Within rev-vdW-DF2, the reaction CH3OH* → CH3* + OH* on Rh(111) precovered with 2.5 Me-amd per nm² (1.57 nm² cell, Me-amd: N,N'-dimethylacetamidinate) (remark: the barrier may be too high, as the path starts above the reactants' lowest state) is found to have a transition-state C–O bond length for the bond being broken of 2.12 Å, an imaginary frequency of the transition state (magnitude, rigid slab) of 474 cm^-1, a net adsorbate charge at the transition state from Bader analysis of -0.33 e and a change in forward activation energy on including zero-point energy of -0.14 eV.